CuIr<sub>2</sub>Mg<sub>3</sub> in Cmmm, orthorhombic | GGA-PBEsol | elastic Debye temperature: 343.5 K
RbLaSe2 in P-3m1 | GGA-PBEsol | elastic Debye temperature: 194.7 K